* rhombohedral IGZO (ZnInGaO4) in R3m, rhombohedral, Y incorporated on the Zn sublattice: DD-RSH-CAM (remark: further charges may be stable) transition level above valence band (+1/0) 4.44 eV, transition level below conduction band (+1/0) 0.03 eV